Computed values

We ran LDA on PBEsol geometries on randomly placed Ti atoms on Ir sites in Ir in Fm-3m (12.0 per 100 lattice sites) and found that its N(E<sub>F</sub>) is 0.83 states/(eV atom).
We ran LDA on PBEsol geometries on Ti<sub>36</sub>Si<sub>54</sub>N<sub>10</sub> (amorphous) (melted and then quenched) (remark: a learned potential made the glass) and found that its DOS at the Fermi level is 0.52 states/(eV atom).
We ran PBEsol on randomly placed In atoms on Mo sites in Mo in Im-3m (12.0 per 100 lattice sites) and found that its N(E<sub>F</sub>) is 0.60 states/(eV atom).
We ran r2SCAN on PBEsol geometries on randomly distributed substitutional Cl on Al sites in Al<sub>3</sub>Sc in Pm-3m, no. 221 (c = 12.0/100 per lattice site, or 16% relative to Al sites only) (remark: many defects may have changed form on relaxing) and found that its N(E<sub>F</sub>) is 0.39 states/(eV atom).